DFT results

| crystal | space group | case | method | remark | result |
|---|---|---|---|---|---|
| isolated neutral Ge–Tc atom pair | - | lowest electronic state found, classical scattering, repulsive part of the potential, vs. center-of-mass energy | scalar-relativistic MP2 | not checked against measurements; less sure, as one determinant describes the pair poorly | diffusion cross section at 100 eV 4.32 Å²; diffusion cross section at 300 eV 2.71 Å²; diffusion cross section at 1000 eV 1.47 Å² |
| SiH3SiH2* → SiH3* + SiH2* on Co/Si-terminated CoSi2(110) | - | - | rev-vdW-DF2 | this method missed its lab check; a bond is so stretched that an adsorbate may be little more than its pieces; the barrier may be far too high, as the path may not begin at the reactant's lowest pose; an earlier saddle may be higher | activation barrier relative to the adsorbed reactant 0.52 eV |
| H/Si(111) at a coverage of one H on every top-layer Si atom | - | etch step (*Si)Si(OH)3 + HCl(g) → *SiH + SiCl(OH)3(g) (HCl breaking the last Si-Si back bond), computational cell spanning 1.15 nm² in the surface plane | transition-state theory on RPBE//r2SCAN+rVV10 | r2SCAN+rVV10 missed its lab check on barriers | decadic logarithm of the barrier-crossing frequency per vacant site in s⁻¹ from the gas at 1 Torr and 25 °C -22.3; decadic logarithm of the barrier-crossing frequency per vacant site in s⁻¹ from the gas at 1 Torr and 250 °C -12.0; decadic logarithm of the barrier-crossing frequency per vacant site in s⁻¹ from the gas at 1 Torr and 600 °C -6.5 |
| indium gallium zinc oxide (InGaZnO4) | P2/m, no. 10 | F at an interstitial site adjacent to H at an interstitial site, ordered-cation model, N↑ − N↓ equivalent to 2 μB at q = +2 and 1 μB at q = +1 | HISS | the same atoms are lower as another defect; this method missed its lab check | (2+/+) CTL above the VBM 0.55 eV; (2+/+) CTL below the CBM 3.50 eV |
| methylated amorphous SiO2 with 2.8 Si-CH3/nm² and 1.4 OH/nm² (model of SiOCH) | - | reaction O-H* + Si(nPr)Cl3 → O-Si(nPr)Cl2* + HCl (Si(nPr)Cl3 = trichloro(propyl)silane), cell footprint 1.45 nm² | r2SCAN+rVV10 | this method missed its lab check on barriers; one patch of a glass that a learned potential made; the slab may have a lower form | reaction barrier from the adsorbed state 1.07 eV; apparent barrier (transition state vs. separated reactants) 0.43 eV |
| hafnon (HfSiO4) | - | F at an interstitial site | r2SCAN with HSE06 band edges + a polaron self-interaction correction | a lower state may be missing; a charge may not be stable | zero-phonon energy for electron capture at a centre of charge 0 4.90 eV; Franck–Condon relaxation energy on electron trapping by the 0 charge state 1.98 eV; mean phonon energy ħω for electron capture at q = 0 74 meV; Huang–Rhys factor (lower bound) for electron capture in the 0 charge state 26.8; classical electron capture barrier for charge state 0 1.08 eV; emission FWHM at room temperature for electron capture in charge state 0 0.95 eV |
| gaseous methanol (MeOH) | - | O atom (bonded to H and C), isolated, in vacuum | HSE06 ΔSCF on r2SCAN+rVV10 geometries | - | O 1s binding energy (referenced to the vacuum level, calibrated to one measured line) 539.10 eV; O 1s binding energy shift relative to O bonded to 2 H in gas-phase H2O -0.80 eV |
| the reaction CNH* → NH* + C* on Al/Sc-terminated Al3Sc(111) | - | - | rev-vdW-DF2 | - | TS C···N distance (bond cleavage) 1.96 Å; magnitude of the imaginary frequency at the transition state in the rigid-slab approximation 391 cm-1; Q_ads^TS (Bader, net) -3.25 e; zero-point energy contribution to the forward activation barrier -0.05 eV |
| OH-terminated amorphous HfO2 (6.7 OH nm⁻²) | - | inhibitor layer of butanoic acid (bound by nPrCOOH + OH* → C4H7O2* + H2O), cell footprint 1.19 nm² | rev-vdW-DF2//r2SCAN+rVV10 | r2SCAN+rVV10 missed its lab check on layers' densities and losses; one patch of a glass that a learned potential made | saturation coverage θ_sat (filled until no sites remain or further molecules gain over 1.0 eV less than the first) 5.0 molecules per nm² |
| Au | Fm-3m, no. 225 | vacancy-mediated jump of one Cu solute atom into an adjacent vacant Au site, hop length 2.92 Å, hop vector (0, 0.5, 0.5) in units of the lattice vectors a, b, c | GGA-PBEsol | not checked against measurements | forward hop barrier 0.53 eV |
| the reaction TiCpCl2* + AlH(CH3)2Cl* → Ti(CH3)CpCl2* + AlH(CH3)Cl* on Al-terminated Al3Ti(110) | - | - | RPBE//rev-vdW-DF2 | a much lower path may exist | E_act vs. separately adsorbed reactants 1.74 eV |
| Ge | - | substitutional Rh impurity, spin-polarized, total moment 0 μB at charge state +1 and 1 μB at charge state 0 | HISS + one-dimensional multiphonon theory with HSE06 coupling | the carrier changes its orbital on the way; from an extrapolated curve; other routes probably dominate; such values missed their lab check badly, and real capture can be far faster | electron capture cross-section σn at room temperature via direct multiphonon emission, defect charge q = +1 before capture 1.7e-23 cm² |
| Rh | Fm-3m | dissolved Ti | r²SCAN | this method missed its lab check on differences between solutes | equilibrium activation energy for diffusion by the vacancy mechanism, relative to its most stable site 3.74 eV |
| bare NiSi (010) substrate (Pnma axes, b < a, c) | - | O atom (bonded to H and C, and to Ni of the surface) of intact adsorbed EtCOOH, adsorbed at an areal density of 0.89/nm² | PBEsol ΔSCF on r2SCAN+rVV10 geometries | not checked against measurements; the thin slab distorts; the surface is metastable, as it has a lower form; at best metastable, as a reacted form is lower; a bond of the surface opens | core-level O 1s binding-energy shift (relative to O bonded to H and C in gaseous EtCOOH, after adding the adsorbate-free surface's work function) -2.85 eV |
| gaseous TaCl5(SMe2) | - | name: pentachloro(dimethyl sulfide)tantalum | ωB97M-V//ωB97X-D3(BJ) | not checked against measurements | ionization energy without geometry relaxation 10.06 eV; vertical electron affinity (VEA) 2.17 eV; AEA 2.51 eV; vertical photodetachment energy of the anion 2.81 eV |
| cyclo[CCHCH2CH2CHCHCHCH]/IrSi(011), Si-terminated (axes b < a < c) | - | - | rev-vdW-DF2 | - | net atoms-in-molecules (AIM) charge of the adsorbate -1.41 e; ΔΦ_ads at an area of 1.57 nm² per adsorbate -0.59 eV; highest harmonic wavenumber of the adsorbate 3046 cm-1 |
| 2H-WSe2 | P63/mmc | Sc on W's site | DD-RSH-CAM | a charge may not be stable; this method missed its lab check | lowest charge state that is stable -3 e |
| TiN(111) terminated by a full O overlayer where the next N plane would sit, with one H per three O | - | reaction Ru(chd)(CO)3 → Ru(chd)(CO)2* + CO (Ru(chd)(CO)3 = tricarbonyl(1,3-cyclohexadiene)ruthenium), 0.93 nm² surface unit cell, gas-phase pressure of 10 Pa | transition-state theory on rev-vdW-DF2//r2SCAN+rVV10 | not checked against measurements | Arrhenius activation energy for desorption of the gaseous product at 250 °C 0.17 eV; log10(k_des/s⁻¹) of the gaseous product at 250 °C 12.8 |
| CsCl-type ScAg | - | - | r2SCAN + Boltzmann transport with electron-phonon scattering | this method missed its lab check on Hall coefficients for a constant mean free path | ordinary low-field Hall coefficient RH at 295 K (negative for electrons) 0.639 ×10⁻¹⁰ m³/C; phonon-limited Hall mobility μH at 295 K 3.3 cm² V⁻¹ s⁻¹ |
| Si dangling bond backed by two O and one Si near the SiO2/Si(110) interface | - | 1.4 Å into the amorphous SiO2 from interface 1, total charge 0, reaction: Si-H + H2O → Si-OH + H2 | RPBE | one path at one site in one model; not checked against measurements | Ea,fwd 1.67 eV |
| amorphous Ga2O3 | - | O atom (of a hydroxyl; neighbours Ga at 1.86 Å (which has 5 O), Ga at 1.95 Å (5 O); H at 0.970 Å; 0.97 Å from the defect) at interstitial H (charge +1; as a hydroxyl; nearest metals Ga at 2.3 Å, Ga at 2.3 Å, Ga at 2.8 Å, Ga at 2.8 Å and Ga at 3.2 Å) | r2SCAN with a full core hole | such values missed their lab check; a learned potential made the glass | defect-induced shift of the same atom's O K-edge onset 2.73 eV; O K-edge XAS centroid shift vs. the same atom in the defect-free structure 0.95 eV |
| aqueous cleavage of the Si-O bond of SiF3-OB(OH)3⁻ (a cluster model of borosilicate glass) by water (helped by H3PO4) | - | 3 added explicit waters, c(etchant) = 1 mol/L, along the associative path | ωB97M-V/SMD//B3LYP-D4 | this method missed its lab check | Gibbs free energy of association of the separated reactants into the reactant complex at 25 °C 0.6 kJ/mol; ΔG of TS1 for Si-O bond formation at 25 °C with respect to the separate reactants 20.4 kJ/mol; G_rel of the 1st intermediate (adduct, T = 25 °C, referenced to separated reactants) 9.0 kJ/mol; Gibbs free energy of the second transition state (H transfer) relative to the separated reactants at 25 °C 24.6 kJ/mol; second-intermediate free energy referenced to the free reactants (adduct, 25 °C) -2.7 kJ/mol; Gibbs energy ΔG of transition state 3 (hydrogen transfer step) with respect to infinitely separated reactants at 25 °C 9.4 kJ/mol |
| pre-reactive complex for HfCl4 + SiF(OH)(OSiH3)2 → Hf(OSiF(OSiH3)2)Cl3 + HCl (gas phase) | - | singlet; second reactant: a molecular model of a silanol beside a fluoride; surface modeled: silica | ωB97X-D3(BJ) | - | d(H–Cl) for the bond formed by the reaction 2.62 Å; Mayer bond order of the H–Cl bond formed in the reaction 0.03 |
| single molybdenum adatom on molybdenum (110) with antimony on a quarter of the top-layer lattice sites | - | - | transition-state theory on RPBE | not checked against measurements; the added element's arrangement is assumed; the prefactor is assumed, and may be tenfold off | exchange frequency per pathway with a surface atom at 25 °C 4.5e+07 s⁻¹; exchange frequency per pathway with a surface atom at 100 °C 6.1e+08 s⁻¹; exchange frequency per pathway with a surface atom at 250 °C 1.3e+10 s⁻¹; exchange frequency per pathway with a surface atom at 400 °C 7.4e+10 s⁻¹ |
| OH-terminated amorphous TiO2 (4.1 OH nm⁻²) | - | reaction O-H* + Hf(MeCp)2Me2 → O-Hf(MeCp)2Me* + CH4 (Hf(MeCp)2Me2 = dimethylbis(methylcyclopentadienyl)hafnium), 1.46 nm² surface unit cell, gas-phase pressure of 10 Pa | transition-state theory on ωB97M-V//r2SCAN+rVV10 | r2SCAN+rVV10 missed its lab check on sticking probabilities; one patch of a glass that a learned potential made | lg(r_net / s⁻¹) per site, competing pathways excluded, T = 150 °C 4.1; lg(r_net / s⁻¹) per site, competing pathways excluded, T = 250 °C 4.1; lg(r_net / s⁻¹) per site, competing pathways excluded, T = 350 °C 3.8; lg(r_net / s⁻¹) per site, competing pathways excluded, T = 450 °C 3.2 |
| amorphous hydrogenated carbon (a-C:H) containing 36 at.% hydrogen (C96H54 model) | - | one Kr atom, most favorable site in one cell, center to nearest glass atom 2.79 Å before insertion, shortest contact after insertion 2.81 Å for Kr–H | r2SCAN+rVV10 | not checked against measurements; the glass is a bond-switching model | solution energy E_sol (gas-phase reference, negative = bound) -0.34 eV; zero-point energy correction to the solution energy 0.01 eV |
| gas-phase reaction AlH2(NHtBu) → AlH2 + NHtBu | - | - | a collision-limit estimate on ωB97M(2)//PBE0-D3(BJ) | not checked against measurements | upper bound on log10(k∞/s⁻¹) at 200 °C -28.8; upper bound on log10(k∞/s⁻¹) at 300 °C -20.4; upper bound on log10(k∞/s⁻¹) at 400 °C -14.6 |
| HBr adsorbed on bare C54-TiSi2(001) | - | coverage 0.64 per nm², intact | optB88-vdW | not checked against measurements; the thin slab distorts; the surface is metastable, as it has a lower form; at best metastable, as a reacted form is lower in r2SCAN+rVV10 | electronic adsorption energy ΔE_ads, exothermic negative -0.60 eV |
| VSi2 | P6222 | off-center N on V's site | LAK + defect scattering theory | not checked against measurements; only the initial slope, as a whole at.% may add far less; another form has nearly the same energy | orientationally averaged specific residual resistivity (dilute limit) 77.5 μΩ cm per at.% |
| 4H-SiC | - | N-for-C substitution adjacent to N at an interstitial site, 4H polytype, charge 0, Cs symmetry, local vibrational mode: the 2nd highest of 5 | PBEsol at r2SCAN's lattice | - | harmonic vibrational frequency 1049 cm-1 |
| gaseous 3-hexyne | - | C atom (bonded to 2 H and 2 C; one of 2 alike), isolated, in vacuum | HSE06 ΔSCF on r2SCAN+rVV10 geometries | - | C 1s binding energy (referenced to the vacuum level, calibrated to one measured line) 291.30 eV; C 1s binding energy shift relative to C bonded to 4 H in gas-phase CH4 0.46 eV |
| isolated neutral Ne–Bi atom pair | - | lowest-energy state found, with respect to the isolated atoms | scalar-relativistic r2SCAN | not checked against measurements | interaction energy at a separation of 0.25 Å 7995.4 eV; interaction energy at a separation of 0.3 Å 5153.2 eV; interaction energy at a separation of 0.35 Å 3488.8 eV; interaction energy at a separation of 0.4 Å 2453.1 eV; interaction energy at a separation of 0.45 Å 1766.3 eV; interaction energy at a separation of 0.5 Å 1292.2 eV |